Simulation summary

When the reaction NH2* → NH2(g) (desorption of a radical) at a surface Si atom at a step's edge on otherwise H-covered 4H-SiC(000-1) with bilayer steps (a neighbouring Si bears H, 2.62 nm² cell) is calculated with rev-vdW-DF2//r2SCAN+rVV10 (remark: not checked against measurements), the desorption energy is 4.47 eV.
We ran r2SCAN+rVV10 on the reaction Ga(CH3)2* → GaCH3* + CH3(g) (desorption of a radical) at a surface As atom on otherwise clean (110)-oriented GaAs surface (surface supercell of 1.35 nm²) (remark: not checked against measurements; includes a rearrangement of the surface) and found that its desorption energy is 2.65 eV.